{"compound": "HfZrPtTe6", "space_group": "P3m1", "system": "neutral Te vacancy (site 2 of 6), 36-atom cell", "method": "r²SCAN+D3(BJ)", "average outward displacement of the defect's nearest neighbors [Å]": 0.410, "largest displacement of a host atom [Å]": 0.485}
{"compound": "CuInSi₂O₆", "space_group": "R3", "method": "B3PW91", "remark": "doubtful", "theoretical largest energy gap near the Fermi level [eV]": 2.352}